Calculated properties

crystal, space group, theory, remark, density of states within about 0.2 eV of the Fermi level [states/eV per atom]
ordered Hf₀.₅Zr₀.₅Au₄, P4/m, N12, doubtful, 0.364